gas-phase reaction Ru(C6H6) + Si(OH)3(Si(OH)3) → Ru(Si(OH)3)2(C6H6), second reactant: a molecular model of an oxygen vacancy, which is an Si-Si bond; surface modeled: silica by ωB97X-D3(BJ) (ωB97X-V for some structures) (remark: the new group bends back onto the metal, which a surface may not allow) → entropy change of the reaction at 298 K and 1 bar -214.1 J/(mol K), ΔZPVE from reactants to products 15.5 kJ mol⁻¹
amorphous SiO2 surface at a coverage of 4.1 OH per nm², Zr atom (in ClZr; bonded to Cl, and to 3 O of the surface) of the adsorbed product of the step O-H* + (O)2ZrCl2* → (O)3ZrCl* + HCl (earlier: ZrCl4 binds at O-H and loses Cl as HCl, then the grafted group loses Cl as HCl to another O-H), θ = 0.69 nm⁻² by r2SCAN+rVV10 (remark: one small patch, and a learned potential made the glass; the surface is metastable, as it has a lower form; the product may have lower forms) → Zr-Cl bond distance 2.35 Å, shortest Zr–O_surf bond distance 1.90 Å, longest Zr–O bond length to the surface 1.99 Å, Δz above the uppermost heavy atom of the adsorbate-free surface 0.3 Å
iPrOH adsorbed on bare NiSi(010), in the setting Pnma, whose b is the shortest axis, 0.89 intact molecules per nm² by r2SCAN+rVV10 (remark: the thin slab distorts; the surface is metastable, as it has a lower form) → net Bader charge of the adsorbate -0.13 e, Δφ upon adsorption -0.98 eV
wurtzite AlN alloyed with B and Gd at 12.5% and 12.5% of the cation sites, respectively, no applied stress, one SQS realization with cell contents Al36B6Gd6N48, uniformly poled (one domain) by DFT (LDA) (remark: not checked against measurements) → piezoelectric tensor element e33 1.56 C/m², piezoelectric tensor element e31 -0.65 C/m², piezoelectric tensor element e15 -0.50 C/m², thin-film piezoelectric stress constant e31,f (clamped) -1.39 C/m²
W(CH3C(CH2)(CH3)N)((CH3)3CN)(N(CH3)2)2 adsorbed on Si-terminated tetragonal WSi2(112) by rev-vdW-DF2 (remark: this method missed its lab check) → formation energy (reference phases: W(s), CH4(g), NH3(g), H2(g)) 6.99 eV
gas-phase dissociation CH2=CMeCOOMe → CH3C(CH2)CO2 + CH3, parent molecule: methyl methacrylate by PBE0-D3(BJ)//ωB97X-D3(BJ) (remark: not checked against measurements) → bond dissociation energy D_0 3.52 eV
Cl at an interstitial site in a-Ga2O3, at a site hosting a chloride anion at q = -1, Cl coordinated to two Ga (2.24 Å, 2.67 Å), EF = EC, ½Cl2 reference by HSE06 (relaxed in HSE06) (remark: a learned potential made the glass; not checked against measurements; one site in one model) → E_form, charge state -1 -1.18 eV
Mo (Im-3m), coherent twin boundary on (112) by RPBE on r2SCAN geometries (remark: not checked against measurements) → planar fault energy 548 mJ/m²